Simulation summary

compound	symmetry	system	theory	remark	result
SmCo2Ge2	I4/mmm	(001) surface	RPBE	-	DFT (RPBE) adsorption energy for C* 3.12 eV; CH3 adsorption energy (RPBE) 0.67 eV; E_ads(C) − E_ads(CH3) (RPBE) 2.46 eV
HfCoP	Pnma	-	DFT (PBEsol)	-	mass density 11.25 g/cm3; electronic density of states at the Fermi level N(EF) 0.12 per eV per atom
Tl in Cu at 237 °C and −1.5 GPa	-	-	PBEsol barriers and modes in the five-frequency model	positive pressure is hydrostatic tension	base-10 logarithm of the solute diffusivity D in cm²/s -20.33
Ru: the Ru(0001) surface with 1 O and 2 H added, structure 6e292f	-	-	PBEsol	-	relative energy (starting structure = 0) -0.63 eV
Ag3Pd/Ag(111) (ε = −2%, T = 25 °C, p = 100 Pa)	-	-	PBE	-	lowest exchange energy Eex with the second layer -0.32 eV; forward barrier of the O + H step 0.79 eV; activation barrier for OH + H 0.62 eV
TiC electrode on a dielectric bilayer of 1.8 nm HfO2 and 0.7 nm SiO2 with 1 silicon, 3 nitrogen and 4 hafnium atoms in the capping, oxygen and contact planes respectively	-	-	PBE	-	VT -0.0464 V; WF_eff 4.16 eV; W_sep 9.07 J/m2
cubic GaN crystal with 10^16.2 magnesium atoms per cubic centimeter, grown at 1200 °C and anion share 1 in a hydrogen ambient of 10^−2 bar and subsequently heat-treated at 975 °C	-	-	r2SCAN	hydrogen from H2 or its compound with the anion, whichever gives it the lower chemical potential	EF(300 K) 0.227 eV; acceptor ionization energy 0.127 eV
orthorhombic La2SeS2	Pnma, No. 62	-	r2SCAN meta-GGA	-	magnetic moment per atom 0.00 μB/atom
Si: silicon with 1 C and 1 P added, and 3 Si removed, in charge state +1, structure de65fd	-	-	PBEsol	-	relative energy (starting structure = 0) -0.33 eV
three-coordinate fluorine with a neighboring scandium atom in HfO2 at a relative chemical potential Δμ(O) of −2.8 eV	-	-	r2SCAN (Freysoldt)	Fermi level 2 eV below the conduction edge	defect formation energy -0.829 eV
orthorhombic GdSBr	Pmmn, No. 59	-	r2SCAN with spin-orbit coupling in second variation	-	orbital contribution μL to the moment of the most magnetic atom in r²SCAN 0.014 μ_B
Zn3Te2I2	I-42d	-	r2SCAN+rVV10	-	magnetic moment per atom 0.00 μB/atom